crystal & space group & functional & result \\
\hline
rhombohedral Cs₄U₃PuS₈ & No. 166 & r2SCAN+rVV10 & bare plasma frequency ω_pl 0.63 eV; Fermi velocity v_F (rms) 2.02 ×10⁵ m/s; electrical resistivity times electron MFP 288 ×10⁻¹⁶ Ω m²; minimum plasma frequency 0.50 eV; max. plasma freq. 0.68 eV; ρ × λ (best axis) 238 ×10⁻¹⁶ Ω m² \\
BaSrMn2O6 & P63/mmc & r2SCAN+U & conduction-band density-of-states effective mass 3.2 m₀; effective DOS N_c (T = 300 K) 1.4e+20 cm⁻³; E(next same-spin CB) − E(lowest CB) 0.00 eV; hole effective mass m_h* 2.0 m₀; density of states effective mass of holes 1.8 m₀; N_V (300 K) 6.1e+19 cm⁻³ \\
orthorhombic Sr₂CoPdO₅ & No. 36 & r2SCAN+U & energy above the convex hull 94 meV per atom; calculated density 5.98 g/cm³ \\
monoclinic HfZr₅Rh₆ & No. 12 & r²SCAN & mean Bader charge on hafnium atoms 1.64 e; mean Bader charge on zirconium atoms 1.61 e; mean Bader charge on rhodium atoms -1.62 e \\
orthorhombic MgRuSb & No. 62 & r²SCAN & Fermi-level density of states g(E_F) in the presence of SOC 0.50 per eV per atom \\
orthorhombic Cu₂SnSeS₂ & No. 36 & r²SCAN & interband contribution to ε_2 at 0.5 eV 4.4; interband contribution to ε_2 at 0.75 eV 4.6; interband contribution to ε_2 at 1 eV 6.5; interband contribution to ε_2 at 1.25 eV 6.5; interband contribution to ε_2 at 1.5 eV 6.6; interband contribution to ε_2 at 2 eV 8.5 \\
monoclinic Ba₈NiCu₂ & No. 12 & r2SCAN+rVV10 & magnitude of C_Q(Cu) 16.7 MHz; highest NQR transition frequency for Cu 8.70 MHz \\
tetragonal LaPd₂Sn₂ & No. 139 & r²SCAN & La 5d orbital occupancy per atom 2.0; occupied La 5d band center relative to the Fermi level -1.97 eV; La 4f orbital occupancy per atom 0.1; occupied La 4f band center relative to the Fermi level -1.74 eV; Pd 4d orbital occupancy per atom 9.3; occupied Pd 4d band center relative to the Fermi level -3.13 eV \\
cubic ordered CsBr₀.₂₅Cl₀.₇₅ & No. 221 & r2SCAN+rVV10 & Pugh's ductility index (B/G) 2.55; longitudinal wave speed c_L 2.61 km/s; transverse sound velocity 1.32 km/s; average speed of sound 1.48 km/s; characteristic Debye temperature Θ 126 K; κ_min 0.24 W m-1 K-1 \\
monoclinic CoSbAs & No. 14 & r²SCAN & Co–As nearest-neighbor distance 2.32 angstrom; Co–Sb nearest-neighbor distance 2.56 angstrom \\
trigonal CoPtRuO₆ & No. 163 & r2SCAN+U & shear modulus 65.2 GPa; modulus of elasticity in tension 170 GPa; negative ratio of transverse to axial strain 0.30; calculated density 7.80 g/cm³; K 140 GPa; universal anisotropic index 0.88 \\
orthorhombic ordered SbTe₀.₅Se₂.₅ & No. 63 & r2SCAN+rVV10 & maximum ρλ over the transport axes 883 ×10⁻¹⁶ Ω m² \\
C6H12MnN8O4 & P-1 & r2SCAN+rVV10 shifted to the HSE06 gap & calculated onset energy in excess of the band gap E_g 0.10 eV; direct absorption onset at α = 10 μm⁻¹ 2.25 eV; direct contribution to the absorption coefficient at 589 nm 0.00 per μm; photovoltaic efficiency limit of a 0.5 μm film from direct optical transitions 14.7 % \\
trigonal LaMo(PO₄)₂ & No. 164 & r2SCAN+U shifted to the HSE06 gap & zero-frequency electronic refractive index 1.82; electronic dielectric constant 3.31; refractive index at 589 nm 1.85; birefringence in the long-wavelength limit 0.050; optical birefringence at 589 nm 0.052; Abbe value 36 \\
tetragonal zirconium silicon telluride (ZrSiTe) & No. 129 & r2SCAN+rVV10 & occupied Te 5p band center relative to the Fermi level -3.08 eV \\
triclinic Cu₈Zn₇Mo₁₂O₄₈ & No. 1 & r2SCAN+U & mean atomic volume 13 Å³/atom \\